Computed values

Formula  Symmetry  Case  Theory  Shortest P-Cu distance [Å]  Distance of P from the nearest ideal Cu site (a vacated one) [Å]
cubic copper  Fm-3m  P<sub>i</sub> defect, lowest-energy site, P coordinated by 6 Cu, host Cu pushed off lattice sites  DFT-r2SCAN  2.06  1.16